A15 Mo3Si (Pm-3n) was studied in r2SCAN, where its mass density equals 9.00 g/cc, its energy relative to competing phases equals -63 meV atom⁻¹, its atomization energy per atom equals 5.72 eV/atom and its Fermi-level density of states equals 0.44 per eV per atom. Measurements on it find a density of 8.97 g/cm³ (cubic, theoretical density).
Within OFR2, MoRu2 intermetallic (#12) is found to have a mass density of 11.74 g/cc and a Fermi-level density of states of 0.79 per eV per atom.